{"compound": "H₂O adspecies on the Si termination of tetragonal WSi₂(112)", "method": "r2SCAN+rVV10//rev-vdW-DF2", "remark": "the same calculation in rev-vdW-DF2 missed its lab check on binding energies", "free energy of adsorption with harmonic vibrational contributions at 200 °C and 10 Pa [eV]": 0.49, "free energy of adsorption with harmonic vibrational contributions at 300 °C and 10 Pa [eV]": 0.71, "free energy of adsorption with harmonic vibrational contributions at 400 °C and 10 Pa [eV]": 0.91}
{"compound": "adsorbed NH₃ on Co/Si-terminated CoSi(100)", "method": "optB88-vdW//rev-vdW-DF2", "remark": "the same calculation in rev-vdW-DF2 missed its lab check on binding energies", "free energy of adsorption with harmonic vibrational contributions at 200 °C and 10 Pa [eV]": -0.03, "free energy of adsorption with harmonic vibrational contributions at 300 °C and 10 Pa [eV]": 0.20, "free energy of adsorption with harmonic vibrational contributions at 400 °C and 10 Pa [eV]": 0.42}
{"compound": "TiF3 adsorbed on Al-terminated γ-TiAl(110)", "method": "rev-vdW-DF2", "remark": "this method missed its lab check on binding energies", "free energy of adsorption with harmonic vibrational contributions at 200 °C and 10 Pa [eV]": -1.26, "free energy of adsorption with harmonic vibrational contributions at 300 °C and 10 Pa [eV]": -0.98, "free energy of adsorption with harmonic vibrational contributions at 400 °C and 10 Pa [eV]": -0.70}
{"compound": "SiCl₃N(CH₃)₂ adspecies on the Si termination of tetragonal MoSi₂(112)", "method": "optB88-vdW//rev-vdW-DF2", "remark": "the same calculation in rev-vdW-DF2 missed its lab check on binding energies", "free energy of adsorption with harmonic vibrational contributions at 200 °C and 10 Pa [eV]": 0.41, "free energy of adsorption with harmonic vibrational contributions at 300 °C and 10 Pa [eV]": 0.70, "free energy of adsorption with harmonic vibrational contributions at 400 °C and 10 Pa [eV]": 0.98}
{"compound": "Mo(110) with adsorbed CH₃CN", "method": "optB88-vdW//rev-vdW-DF2", "remark": "the same calculation in rev-vdW-DF2 missed its lab check on binding energies", "free energy of adsorption with harmonic vibrational contributions at 200 °C and 10 Pa [eV]": -1.83, "free energy of adsorption with harmonic vibrational contributions at 300 °C and 10 Pa [eV]": -1.56, "free energy of adsorption with harmonic vibrational contributions at 400 °C and 10 Pa [eV]": -1.30}
{"compound": "SiCl3CH3 adsorbed on Si-terminated ZrSi2(021) (axes c < a < b)", "method": "r2SCAN+rVV10//rev-vdW-DF2", "remark": "the same calculation in rev-vdW-DF2 missed its lab check on binding energies", "free energy of adsorption with harmonic vibrational contributions at 200 °C and 10 Pa [eV]": 0.79, "free energy of adsorption with harmonic vibrational contributions at 300 °C and 10 Pa [eV]": 1.03, "free energy of adsorption with harmonic vibrational contributions at 400 °C and 10 Pa [eV]": 1.26}
{"compound": "adsorbed AlHF₂ on Al/Rh-terminated RhAl(110)", "method": "RPBE//rev-vdW-DF2", "remark": "the same calculation in rev-vdW-DF2 missed its lab check on binding energies", "free energy of adsorption with harmonic vibrational contributions at 200 °C and 10 Pa [eV]": -0.76, "free energy of adsorption with harmonic vibrational contributions at 300 °C and 10 Pa [eV]": -0.50, "free energy of adsorption with harmonic vibrational contributions at 400 °C and 10 Pa [eV]": -0.25}
{"compound": "W(110) with adsorbed SiH₂F₂", "method": "optB88-vdW//rev-vdW-DF2", "remark": "the same calculation in rev-vdW-DF2 missed its lab check on binding energies", "free energy of adsorption with harmonic vibrational contributions at 200 °C and 10 Pa [eV]": -0.90, "free energy of adsorption with harmonic vibrational contributions at 300 °C and 10 Pa [eV]": -0.65, "free energy of adsorption with harmonic vibrational contributions at 400 °C and 10 Pa [eV]": -0.40}
{"compound": "adsorbed AlF₃ on Al/Ir-terminated IrAl(110)", "method": "optB88-vdW//rev-vdW-DF2", "remark": "the same calculation in rev-vdW-DF2 missed its lab check on binding energies", "free energy of adsorption with harmonic vibrational contributions at 200 °C and 10 Pa [eV]": -0.99, "free energy of adsorption with harmonic vibrational contributions at 300 °C and 10 Pa [eV]": -0.73, "free energy of adsorption with harmonic vibrational contributions at 400 °C and 10 Pa [eV]": -0.48}
{"compound": "SiH₃I/IrSi(011), Si-terminated, axes b < a < c", "method": "r2SCAN+rVV10//rev-vdW-DF2", "remark": "the same calculation in rev-vdW-DF2 missed its lab check on binding energies; some starts fell apart, so it may be short-lived", "free energy of adsorption with harmonic vibrational contributions at 200 °C and 10 Pa [eV]": 0.49, "free energy of adsorption with harmonic vibrational contributions at 300 °C and 10 Pa [eV]": 0.72, "free energy of adsorption with harmonic vibrational contributions at 400 °C and 10 Pa [eV]": 0.95}
{"compound": "O2 adsorbed on Ru(10-11)", "method": "optB88-vdW//rev-vdW-DF2", "remark": "the same calculation in rev-vdW-DF2 missed its lab check on binding energies; some starts fell apart, so it may be short-lived", "free energy of adsorption with harmonic vibrational contributions at 200 °C and 10 Pa [eV]": -1.29, "free energy of adsorption with harmonic vibrational contributions at 300 °C and 10 Pa [eV]": -1.05, "free energy of adsorption with harmonic vibrational contributions at 400 °C and 10 Pa [eV]": -0.81}
{"compound": "Cu(111) with adsorbed CH₃NC(CH₃)NCO", "method": "optB88-vdW//rev-vdW-DF2", "remark": "the same calculation in rev-vdW-DF2 missed its lab check on binding energies", "free energy of adsorption with harmonic vibrational contributions at 200 °C and 10 Pa [eV]": 0.14, "free energy of adsorption with harmonic vibrational contributions at 300 °C and 10 Pa [eV]": 0.43, "free energy of adsorption with harmonic vibrational contributions at 400 °C and 10 Pa [eV]": 0.72}
{"compound": "cyclo-CH(CH₂CH₃)CH₂CH₂CH₂CH₂ adsorption structure on Ir(111)", "method": "optB88-vdW//rev-vdW-DF2", "remark": "the same calculation in rev-vdW-DF2 missed its lab check on binding energies", "free energy of adsorption with harmonic vibrational contributions at 200 °C and 10 Pa [eV]": 0.25, "free energy of adsorption with harmonic vibrational contributions at 300 °C and 10 Pa [eV]": 0.52, "free energy of adsorption with harmonic vibrational contributions at 400 °C and 10 Pa [eV]": 0.78}
{"compound": "Rh(111) with adsorbed SiCl₄", "method": "optB88-vdW//rev-vdW-DF2", "remark": "the same calculation in rev-vdW-DF2 missed its lab check on binding energies", "free energy of adsorption with harmonic vibrational contributions at 200 °C and 10 Pa [eV]": 0.51, "free energy of adsorption with harmonic vibrational contributions at 300 °C and 10 Pa [eV]": 0.74, "free energy of adsorption with harmonic vibrational contributions at 400 °C and 10 Pa [eV]": 0.96}
{"compound": "SiI₄(ads) on Mo₅Si₃(110) with Si termination", "method": "RPBE//rev-vdW-DF2", "remark": "the same calculation in rev-vdW-DF2 missed its lab check on binding energies", "free energy of adsorption with harmonic vibrational contributions at 200 °C and 10 Pa [eV]": 0.63, "free energy of adsorption with harmonic vibrational contributions at 300 °C and 10 Pa [eV]": 0.90, "free energy of adsorption with harmonic vibrational contributions at 400 °C and 10 Pa [eV]": 1.17}
{"compound": "Al(EtCp)(CH3)2 adsorbed on Al/Ni-terminated NiAl(110)", "method": "optB88-vdW//rev-vdW-DF2", "remark": "the same calculation in rev-vdW-DF2 missed its lab check on binding energies", "free energy of adsorption with harmonic vibrational contributions at 200 °C and 10 Pa [eV]": 0.40, "free energy of adsorption with harmonic vibrational contributions at 300 °C and 10 Pa [eV]": 0.71, "free energy of adsorption with harmonic vibrational contributions at 400 °C and 10 Pa [eV]": 1.03}